HgLi$_{2}$SiTe$_{4}$ [I$\bar{4}$, No. 82], wavelength: 10600 by crystal optics for second-harmonic generation (r2SCAN+rVV10's bands, shifted to HSE06's gap) => Δn(10600 nm) 0.125, shortest wavelength generated by phase-matched frequency doubling 761 nm